| Formula | Space group | Case | Theory | Remark | Lanthanum-139 principal hyperfine constant closest to zero [MHz] | Intermediate-magnitude principal value of the HFC tensor A(¹³⁹La) [MHz] | Eigenvalue of the ¹³⁹La hyperfine interaction tensor with the largest absolute value [MHz] |
|---|---|---|---|---|---|---|---|
| hexagonal La2O3 | P-3m1 | Ge on La's site next to a vacancy of La, charge -1, spin 1/2, about C1 symmetry, nucleus: La with 7 O at 2.35 to 2.69 Å, 2.69 Å from the atom with the most spin | hybrid DFT (HSE06) | this charge is never the stable one; the isotropic part lacks core polarization | -11.0 | -11.8 | -15.7 |